Compound  Space group  Case  Method  Remark  Result
amorphous In-Ga oxide (In:Ga = 1:2)  -  Ga atom (bonded to 5 O; to 4 O without the defect; 3.08 Å from the defect) at an O vacancy (charge +2; the missing O was bonded to 2 Ga; nearest metals Ga at 1.9 Å, Ga at 2.7 Å, Ga at 2.8 Å, In at 2.8 Å and Ga at 3.1 Å)  HSE06 on r2SCAN geometries  such values missed their lab check; a learned potential made the glass  C_Q(⁷¹Ga) -9.5 MHz
SiF3-OSiH3 cluster model of SiO2 at the first transition state of silicon–oxygen bond scission by HF2⁻ in water  -  4 further explicit waters, etchant at 1 mol/L, associative path; at this point: Si-F forms and H transfer  ωB97M-V/SMD//B3LYP-D4  -  Si-O WBO (bond to leaving group) 0.78; partial charge on the central Si from IAO population analysis 2.09 e; charge of the departing O atom in the intrinsic atomic orbital basis -1.02 e; WBI of the forming Si–F bond 0.15
TiN  Fm-3m  [11-2]-oriented open step on the nitrogen-terminated (111) face, unreconstructed, one layer high, from the vicinal (7 11 9) surface with terraces 13.4 Å wide, second lowest-energy edge termination in PBEsol at midway chemical potentials, whose least coordinated atom is N with 2 neighbours, stoichiometric  r2SCAN+rVV10 on rescaled PBEsol geometries  this method missed its lab check; a single point with large forces left, so relaxing it would change the energy; may include a rearrangement that the flat terrace's cell can't make; the unreconstructed terrace may be unstable against steps  step formation energy E_step per unit cell along the step 1085 meV; ledge energy per unit length 209.2 meV/Å
O vacancy near the interface of SiO2 on Si0.75Ge0.25(001) at its own lattice constant  -  3.1 Å into the amorphous SiO2 from interface 1, at a site bonded to 2 Si  DFT-r2SCAN  one site in one model; not converged with the cell's size; the same calculation in HSE06 missed its lab check  effective Hubbard correlation energy U of the defect at charge +1 -1.83 eV
β-Ga2O3  C2/m  Hf on Ga's site next to a vacancy of O, on the Ga site with 6 O neighbours at a mean 2.00 Å and the O site with 4 Ga neighbours at a mean 2.01 Å, net spin 1 μB at charge +2 and 0 μB at charge +1, in a metastable form at charge +2 and +1  DFT-HSE06  one charge is never the lowest (negative U); the pair isn't bound at some charges; the host also self-traps holes; such values missed their lab check  0 K emission peak width (FWHM) for capture of a VBM hole by the +1 charge state 0.50 eV
dimerized Si(100)-(2×1) slab with one Si–OH and one Si–H bond per dimer (all Si–OH on the same side of the row)  -  band of the bend of OH bonded to Si (mixed with the Si-O stretch of OH bonded to Si; motion of the slab's own bonds; one mode per cell) at the reacting site after the step O-H* + HfCl4 → O-HfCl3* + HCl, 1.2 nm² cell  r2SCAN+rVV10  the product may have lower forms  fraction of the band's vibrational character from the assigned motion 52 %
freestanding (100)-oriented antipolar Pbca ZrO2 thin film with a thickness of 6 cation layers  -  indexed on a 10.1 × 5.3 × 5.1 Å cell, with 1 H2O taken up on each face per 27 Å² cell  r2SCAN+rVV10  this method missed its lab check; the bare film is only metastable  energy of adsorption on the initially bare film, per H2O (negative when energetically favoured) -1.928 eV
amorphous Si42C10O64 cell representing H-free SiOC with 9 at.% C  -  reaction Si-O + H2S → Si-SH + H-O of one molecule with one Si-O bond, at one 1.67 Å bond picked as typical, with the attacked Si bonded to 3 O and 1 C, and the leaving O to 2 Si at an angle of 131° to the bond  PBE0-D3(BJ) on r2SCAN+rVV10 geometries  barely checked against measurements; the glass is a bond-switching model; other bonds change too; probably about 0.2 eV too low, to judge by coupled cluster on molecules; the highest of 2 saddles  transition-state energy relative to the gas-phase molecule and pristine glass 2.22 eV; transition-state energy above the molecule's lowest state beside the bond 2.75 eV